Mg3Rh2PdIn3 in P-62m; HSE06 hybrid DFT; cell volume per atom 17.7 Å3/atom
In2GeS in I-42d; r2SCAN meta-GGA; cell volume per atom 27.8 Å3/atom
GeSSe in Cmmm; DFT-LDA; cell volume per atom 23.8 Å3/atom
ordered Sr2As0.5P0.5 in Cmcm; OFR2; cell volume per atom 31.0 Å3/atom